Task: estimate the B2GP-PLYP-D3(BJ)//ωB97X-D3(BJ) result for the gas-phase dissociative ionization e⁻ + Ir(NMe2)2 → Ir(NMe2) + NMe2⁺ + 2 e⁻ (remark: not checked against measurements; a ground state's spin is unsure; the ion is taken intact, though it has a lower isomer).
Answer: thermochemical threshold at 0 K 12.34 eV

Task: estimate the B2GP-PLYP-D3(BJ)//ωB97X-D3(BJ) result for the gas-phase dissociative electron attachment e⁻ + Sn(iPr)(NMe2)2 → Sn(NMe2)2⁻ + iPr (remark: not checked against measurements).
Answer: thermochemical threshold at 0 K 0.19 eV

Q: What does ωB97M-V//ωB97X-D3(BJ) give for the gas-phase dissociative electron attachment e⁻ + TiF(NH2) → Ti(NH2)⁻ + F (remark: not checked against measurements)?
A: The thermochemical threshold at 0 K is 5.75 eV.

Task: estimate the ωB97M-V//ωB97X-D3(BJ) result for the gas-phase dissociative electron attachment e⁻ + HiPr-fmd → CH3CHNCHNHCH(CH3)2⁻ + CH3 (parent molecule: N,N'-diisopropylformamidine) (remark: not checked against measurements).
Answer: thermochemical threshold at 0 K 3.30 eV

Q: What does CCSD(T)//ωB97X-D3(BJ) give for electron-impact ion-pair formation from gas-phase TaF$_2$(NH$_2$) giving TaF(NH$_2$)⁺ and F⁻ (remark: not checked against measurements; a ground state's spin is unsure)?
A: The thermochemical threshold at 0 K is 10.54 eV.

Task: estimate the r2SCAN-D4//ωB97X-D3(BJ) result for the gas-phase dissociative electron attachment e⁻ + Ir(hfac)(CO)2 → Ir(CO)2 + hfac⁻ (hfac: hexafluoroacetylacetonato) (remark: not checked against measurements).
Answer: thermochemical threshold at 0 K 0.84 eV

Q: What does PBE0-D3(BJ)//ωB97X-D3(BJ) give for dissociative electron capture by gaseous B(SiH$_3$)$_3$ to form the B(SiH$_3$)$_2$⁻ anion and neutral SiH$_3$ (remark: not checked against measurements)?
A: The thermochemical threshold at 0 K is 1.69 eV.

Task: estimate the B2GP-PLYP-D3(BJ)//ωB97X-D3(BJ) result for the reaction MoF$_6$(g) + e⁻ → MoF$_5$⁻(g) + F(g) (remark: not checked against measurements).
Answer: thermochemical threshold at 0 K 0.52 eV

Task: estimate the PBE0-D3(BJ)//ωB97X-D3(BJ) result for the gas-phase dissociative electron attachment e⁻ + GaMe(O2CH) → GaMe + O2CH⁻ (remark: not checked against measurements).
Answer: thermochemical threshold at 0 K -0.25 eV

Task: estimate the r2SCAN-D4//ωB97X-D3(BJ) result for the gas-phase dissociative ionization e⁻ + NEtMe → C2H5⁺ + NMe + 2 e⁻ (parent molecule: ethylmethylaminyl radical) (remark: not checked against measurements).
Answer: thermochemical threshold at 0 K 11.16 eV

Task: estimate the ωB97M-V//ωB97X-D3(BJ) result for the gas-phase DEA reaction SiHFI + e⁻ → SiFI + H⁻ (remark: not checked against measurements).
Answer: thermochemical threshold at 0 K 1.04 eV

Q: What does ωB97M-V//ωB97X-D3(BJ) give for the gas-phase DEA reaction RuH(PF$_3$) + e⁻ → Ru(PF$_3$) + H⁻ (remark: not checked against measurements)?
A: The thermochemical threshold at 0 K is 2.05 eV.